{"compound": "V4S7", "space_group": "P21/m", "system": "element: S", "method": "r2SCAN", "mean S 2p3/2 core-level shift due to screening [eV]": -0.14}